Computed values

Compound	Case	Method	Remark	Result
dehydrated amorphous SiO2 with strained, exposed Si sites and 1.4 free OH/nm²	O atom (bonded to C, and to Si of the surface) of intact adsorbed acetone, surface coverage 0.69 nm⁻²	r2SCAN ΔSCF on r2SCAN+rVV10 geometries	not checked against measurements; one small patch, and a learned potential made the glass; the surface is metastable, as it has a lower form; at best metastable, as a reacted form is lower	initial-state part of the O 1s shift (relative to O bonded to C in gaseous acetone) 3.60 eV
amorphous Al2O3 surface at a coverage of 7.2 OH per nm²	O atom (bonded to C, and to Al of the surface) of intact adsorbed MeCHO, surface coverage 0.90 nm⁻²	r2SCAN ΔSCF on r2SCAN+rVV10 geometries	one small patch, and a learned potential made the glass; the surface is metastable, as it has a lower form; at best metastable, as a reacted form is lower	ΔBE_initial(O 1s) vs. substrate peak 2.46 eV